| Formula | System | Theory | Remark | Result |
|---|---|---|---|---|
| amorphous oxide with a metal composition of In:Ga:Zn = 2:1:1 | O atom (bonded to 2 In and 1 Ga at 1.88 to 2.12 Å), undefected host, quenched structure no. 6 | DFT (r2SCAN) | such values missed their lab check; a learned potential made the glass | C_Q(¹⁷O) 5.37 MHz; electric-field-gradient (EFG) asymmetry η 0.17 |
| amorphous InGaZnO4 of low density (5.24 g/cm³) | O atom (bonded to 1 In, 1 Ga and 1 Zn; to 2 In, 1 Ga and 1 Zn without the defect; 3.72 Å from the defect) at an O vacancy holding one H (charge +1; as H on metal; the missing O was bonded to 2 In and 1 Ga; nearest metals Ga at 1.8 Å, In at 2.3 Å, In at 2.4 Å, Ga at 3.3 Å and In at 3.4 Å) | HSE06 on r2SCAN geometries | such values missed their lab check; a learned potential made the glass | C_Q(¹⁷O) -4.57 MHz |
| amorphous Ga-Zn oxide (Ga:Zn = 1:1) | O atom (bonded to 2 Ga and 1 Zn; to 2 Ga without the defect; 2.29 Å from the defect) at an O vacancy holding one H (charge +1; as H on metal; the missing O was bonded to 1 Ga and 3 Zn; nearest metals Zn at 1.7 Å, Zn at 1.8 Å, Zn at 2.6 Å, Ga at 3.2 Å and Ga at 3.2 Å) | DFT (r2SCAN) | such values missed their lab check; a learned potential made the glass; includes a lasting rearrangement of the glass | C_Q(¹⁷O) 5.60 MHz; electric-field-gradient (EFG) asymmetry η 0.79 |
| amorphous oxide of In and Ga in the atomic ratio 1:5 | O atom (bonded to 3 Ga; 3.26 Å from the defect) at an O vacancy (charge 0; the missing O was bonded to 1 In and 2 Ga; nearest metals In at 1.5 Å, Ga at 1.8 Å, Ga at 2.5 Å, Ga at 3.4 Å and Ga at 3.7 Å) | HSE06 on r2SCAN geometries | such values missed their lab check; a learned potential made the glass | C_Q(¹⁷O) 5.16 MHz |
| amorphous In-Ga oxide (In:Ga = 2:1) | O atom (bonded to 3 In and 1 Ga; 2.97 Å from the defect) at an O vacancy holding two H (charge +2; as one H on metal and a hydroxyl; the missing O was bonded to 4 In; nearest metals In at 2.1 Å, In at 2.2 Å, In at 2.3 Å, In at 2.6 Å and In at 3.6 Å) | HSE06 on r2SCAN geometries | such values missed their lab check; a learned potential made the glass | C_Q(¹⁷O) 2.14 MHz |
| amorphous oxide with a metal composition of In:Ga:Zn = 3:1:2 | O atom (bonded to 2 In, 1 Ga and 1 Zn at 1.90 to 2.22 Å), undefected host, quenched structure no. 1 | r2SCAN with semicore states | such values missed their lab check; a learned potential made the glass | C_Q(¹⁷O) 1.82 MHz |
| amorphous oxide with a metal composition of In:Ga:Zn = 1:1:2 | O atom (neighbours Zn at 1.94 Å (which has 4 O), In at 2.13 Å (5 O), In at 2.27 Å (4 O), In at 2.38 Å (5 O); 3.78 Å from the defect) at an O vacancy (charge 0; the missing O was bonded to 2 In and 1 Ga; nearest metals In at 2.0 Å, In at 2.4 Å, Ga at 2.6 Å, Zn at 3.1 Å and In at 3.8 Å) | LAK on r2SCAN geometries | such values missed their lab check; a learned potential made the glass | C_Q(¹⁷O) 1.88 MHz; electric-field-gradient (EFG) asymmetry η 0.53 |
| amorphous oxide of In and Zn in the atomic ratio 1:5 | O atom (bonded to 5 Zn at 1.90 to 2.29 Å), undefected host, quenched structure no. 2 | LAK on r2SCAN geometries | such values missed their lab check; a learned potential made the glass | C_Q(¹⁷O) 1.26 MHz |
| amorphous In-Ga-Zn oxide (In:Ga:Zn = 2:3:1) | O atom (bonded to 1 In, 1 Ga and 1 Zn at 1.84 to 2.22 Å), defect-free, quenched sample 1 | HSE06 on r2SCAN geometries | such values missed their lab check; a learned potential made the glass | C_Q(¹⁷O) 5.19 MHz |
| amorphous oxide with a metal composition of In:Ga:Zn = 4:2:3 | O atom (bonded to 2 In and 2 Ga; 3.57 Å from the defect) at an O vacancy holding two H (charge +2; as one H on metal and a hydroxyl; the missing O was bonded to 4 In; nearest metals In at 2.1 Å, In at 2.3 Å, In at 2.6 Å, In at 2.6 Å and In at 3.3 Å) | HSE06 on r2SCAN geometries | such values missed their lab check; a learned potential made the glass | C_Q(¹⁷O) 2.12 MHz |
| amorphous oxide with a metal composition of In:Ga:Zn = 3:2:1 | O atom (bonded to 3 In; 1.58 Å from the defect) at interstitial H (charge +1; as a hydroxyl; nearest metals Ga at 2.4 Å, In at 2.6 Å, In at 2.9 Å, In at 2.9 Å and In at 3.1 Å) | LAK on r2SCAN geometries | such values missed their lab check; a learned potential made the glass; includes a lasting rearrangement of the glass | C_Q(¹⁷O) 2.51 MHz |
| amorphous In<sub>2</sub>O<sub>3</sub> (a-In<sub>2</sub>O<sub>3</sub>) | O atom (bonded to 4 In at 2.14 to 2.26 Å), undefected host, quenched structure no. 3 | DFT (r2SCAN) | such values missed their lab check; a learned potential made the glass | C_Q(¹⁷O) -2.18 MHz; electric-field-gradient (EFG) asymmetry η 0.77 |